Formula, Symmetry, Case, Functional, Remark, Result
zirconium ruthenium germanide Zr2RuGe2, #127, -, r2SCAN+D3(BJ), -, ΔEf -0.85 eV atom⁻¹
FeIr2Ni8 intermetallic, #12, "(1 1 0) facet, slab thickness = 6.8 Å", HISS, -, theoretical energy band gap 0.00 eV
LaPo, #225, -, r²SCAN, -, atomic volume 36.7 Å^3/atom
sodium aluminum hydride NaAlH4, #88, "(1 0 1) facet, slab thickness = 13.5 Å", GW (G0W0 from PBEsol), doubtful, theoretical Eg (direct) 7.156 eV
BaZrIr, P4/nmm, -, GGA-PBEsol, -, softest optical mode frequency at q = 0 (negative if unstable) 52.24 cm-1
Fe4ZnGa, C2/m, "(100) surface, 7.0 Å film", HSE, "doubtful: the cells may differ in a second way, such as a distortion that only some of them made, so their differences needn't come from the stated change", DOS within ~0.2 eV of EF 0.372 states/eV per atom; spin polarisation in the vicinity of the Fermi level -23.81 %; highest spin magnetic moment among all atomic sites 3.047 Bohr magnetons
Pb7S6Se, #148, "neutral selenium-on-sulfur antisite, 28-atom cell, chemical potentials of the pure elements", HSE, -, defect formation enthalpy ΔHf -0.03 eV
silver copper antimonide AgCuSb, #139, "(1 0 0) facet, slab thickness = 6.3 Å", r²SCAN, -, mean distance to the closest neighbouring atom 2.616 Å; slab thickness d between the centres of the outermost atoms 4.464 Å; minimum interatomic distance 2.567 Å
Cu4Cd2Si2Te5S3, P1, -, GGA-PBEsol, -, "energy of mixing ΔE_mix (reference states: Cu2CdSiS4 and Cu2CdSiTe4, both in space group Pmn21) 40.25 meV atom⁻¹"
tin oxide Sn2O3, #148, "atomically thin sheet, 2 layers thick", r²SCAN, -, electron affinity (EA) 2.51 eV
Hf3C2Si, #194, "germanium dopant on a silicon site, 12.5% Ge doping", r²SCAN, -, cell length a 3.296 Å; length of lattice vector c 18.55 Å; average bond length at the dopant site (6 nearest neighbors) 2.823 Å; change in cell volume per atom 0.185 %
Pt5PdCu6 intermetallic, #10, -, r²SCAN, -, cell length a 4.497 Å; unit-cell edge length b 5.490 Å; length of lattice vector c 6.557 Å; mass density 15.06 g/cc; mean distance to the closest neighbouring atom 2.625 Å; angle β between the conventional lattice vectors a and c 94.75 degrees